Computed values

Calculations on the reaction Hf* + 4 F* + H2(g) → Hf vacancy + HfHF3(g) + HF(g) at a top Hf atom (originally bonded to already come out onto the surface, 6.3 Å from its site, and has 6 F) on surface-fluorinated monoclinic HfO$_{2}$(-111) (F coverage: 18.3 atoms/nm²) (restructured surface, 1.31 nm² supercell) with rev-vdW-DF2//r2SCAN+rVV10 (remark: r2SCAN+rVV10 missed its lab check on which materials etch; the surface has many rebuilt forms, and lower ones may exist; the surface is metastable, as it has a lower form) yield an overall ΔE per removed atom of 4.33 eV.
Calculations on the reaction Zr* + 4 F* + 3 SiH4(g) → Zr vacancy + ZrH3F(g) + 3 SiH3F(g) at a top Zr atom (originally bonded to 6 F) on (100)-oriented β-ZrF$_{4}$ surface (in-plane supercell area: 1.54 nm2) with HSE06-D3(BJ)//r2SCAN+rVV10 (remark: r2SCAN+rVV10 missed its lab check on which materials etch) yield an overall ΔE per removed atom of 6.65 eV.
Calculations on the etch reaction LaF3(s) + CH3CN(g) → LaF3(CH3CN)(g) of LaF$_{3}$ bulk in P-3c1 with ωB97M-V//r2SCAN+rVV10 (remark: only r2SCAN+rVV10 has a lab check's verdict) yield an overall ΔE per removed atom of 3.81 eV.
Calculations on the reaction Ga* + 3 F* + 2 Hhfac(g) → Ga vacancy + GaF(hfac)2(g) + 2 HF(g) at a top Ga atom (originally bonded to 6 F) on GaF3(01-12) at its sixfold site (2.01 nm² cell) with ωB97M-V//r2SCAN+rVV10 (remark: r2SCAN+rVV10 missed its lab check on which materials etch) yield an overall ΔE per removed atom of 3.32 eV.